Calculated properties

- V2HfTa2C5 (space group R3m), Si substituting for C (next to 3 Hf and 3 Ta), 1 in 20: HSE06 density of states N(E) averaged over approximately E_F ± 0.4 eV 0.224 states/eV per atom
- Fe3Co3Ni4 (space group P3m1): LDA density of states N(E) averaged over approximately E_F ± 0.4 eV 1.375 states/eV per atom, spin polarisation of the electronic states near the Fermi level -18.91 %, largest single-site spin moment (m_max) 2.110 μ_B